Calculated properties

When Ti2NbSi2 in P4/mbm is calculated with r²SCAN, the formation energy is -0.8 eV per atom. We ran HSE12 on a Nb_Zr center (8-fold site) in Mn5Si3-type Zr5Si3 (1 out of 20) and found that its density of states within about 0.4 eV of the Fermi level is 0.338 states/eV per atom. We ran HISS on the (001) surface of MnCoPt2Ni2 in P2/m (6.3 Å film) and found that its density of states within about 0.2 eV of the Fermi level is 0.251 states/eV per atom, its spin polarisation near the Fermi level is -12.66 % and its largest spin moment on one atom is 4.057 μB. When a V_N⁰ center in TaWCN in P-6m2, hexagonal (relative to the pure elements, supercell of 32 atoms) is calculated with PBEsol, the formation energy is 4.0 eV. We ran GAM on an Os_U center in double perovskite Ba2UZnO6 (1 out of 4) (remark: doubtful: it includes the strain energy of another functional's geometry) and found that its substitution energy is 8.7 eV. When ScZr3Cu4 in P4/mmm is calculated with PBEsol, the formation energy is -0.2 eV per atom. We ran HSEsol on the (11-20) MgPbSnSe3 surface in P3m1, trigonal (film 4.1 angstroms in thickness) and found that its electron affinity is 3.0 eV. We ran PBEsol on an Ag_Rh center in TaNbMoRh in F-43m, cubic (1 out of 8) and found that its density of states within about 0.4 eV of the Fermi level is 0.859 states/eV per atom.